Calculated properties

CrFe3Sb4 [P-3m1, No. 164] by PBEsol => DOS near EF (about ±0.4 eV) 0.962 states/eV per atom, DOS spin polarization near EF -17.10 %, largest on-site spin moment 2.580 μ_B
BaIrAl2In2 [Pmc21, No. 26] by HSE06 => DOS near EF (about ±0.4 eV) 0.234 states/eV per atom, mixing energy relative to BaIrIn4 and BaIrAl4 in the Pmma structure 70.24 meV/atom
LaPtGe2 [Cmcm, No. 63] by r2SCAN => DOS near EF (about ±0.4 eV) 0.354 states/eV per atom, VRH shear modulus G 47.29 GPa, aggregate Young's modulus Y (VRH) 123.5 GPa, ν_VRH 0.306, polycrystalline longitudinal sound velocity 4.242 km s⁻¹, aggregate shear-wave velocity VS 2.244 km s⁻¹
ZrNb2MoS8 [P3m1, No. 156], neutral vacancy on the sulfur sublattice (site 6 of 8), 36 atoms/cell by rVV10 (remark: doubtful: the cells may differ in a second way, such as a distortion that only some of them made, so their differences needn't come from the stated change) => DOS near EF (about ±0.4 eV) 0.537 states/eV per atom, DOS spin polarization near EF 3.68 %
Y4BiTe3 [I4/mmm], neutral Bi-on-Te antisite (site 1 of 2), 40-atom cell by HSE06 (remark: doubtful: the average over energy may be far from the value at the Fermi level itself, and can even change the other way) => DOS near EF (about ±0.4 eV) 0.431 states/eV per atom
Na2MgIrO4 [P2/m, No. 10], fluorine incorporated on the oxygen sublattice (6-fold site), 1/16 substitution by PBEsol => DOS near EF (about ±0.4 eV) 0.424 states/eV per atom, DOS spin polarization near EF -2.20 %, total spin magnetic moment of the cell 0.227 μ_B, largest on-site spin moment 0.064 μ_B
TiV2Se6, 2D sheet by PBEsol => DOS near EF (about ±0.4 eV) 0.521 states/eV per atom, DOS spin polarization near EF 10.06 %, largest on-site spin moment 0.766 μ_B
Zr2CrZn [P4/mmm, No. 123], iron incorporated on the chromium sublattice, 1/8 substitution by r2SCAN+rVV10 => DOS near EF (about ±0.4 eV) 0.792 states/eV per atom, DOS spin polarization near EF -25.94 %, total spin magnetic moment of the cell 14.71 μ_B, largest on-site spin moment 2.911 μ_B
URhAl [P-62m] by PBEsol => DOS near EF (about ±0.4 eV) 1.725 states/eV per atom, DOS spin polarization near EF 51.11 %, largest on-site spin moment 1.554 μ_B; vs expt.: ordered moment = 0.94 μB (ZrNiAl type, for U, polarized neutron diffraction)
Y6Zn5Sn [Immm, No. 71], neutral vacancy on the yttrium sublattice (next to 2 Sn, 6 Y and 6 Zn), 24 atoms/cell by HISS => DOS near EF (about ±0.4 eV) 0.527 states/eV per atom
SrIr2Si2 [I4/mmm] by r2SCAN => DOS near EF (about ±0.4 eV) 0.260 states/eV per atom
Bi3As2Se2 [P-1] by PBEsol => DOS near EF (about ±0.4 eV) 0.315 states/eV per atom